r2SCAN gives CaZnIn (space group #189) (element: H) a mean binding energy of H in the voids of 0.54 eV per atom, a swelling on filling with H of -0.1 %, a H atoms taken up per formula unit of 0.67, an energy above rivals once filled with H of 65 meV per atom and a size of the change of volume for each H atom added of 0.2 Å³.

r2SCAN predicts that CaNi2Bi2 (space group #129) has a volume of 21.8 Å³ per atom.

HSE06 gives H4POBr (space group #8) a calculated band gap of 4.48 eV.

r²SCAN+rVV10 predicts that MgHg3Se4 (space group R3m) has a bulk modulus of 52 GPa.

PBE gives La3RhTe4 (space group #160) a density of 5.89 g/cm³, an energy above competing phases of 75 meV/atom and a cohesive energy of 4.86 eV/atom.

HSE06 gives Sm4Fe3GeO12 (space group #2) a volume of 11.6 Å³ per atom.

r2SCAN gives K2Mg2Si2O7 (space group #162) a formation energy of -2.82 eV per atom.

r2SCAN gives Th2Rh5B4 (space group Fmmm) a net magnetic moment of 0.00 μB per atom.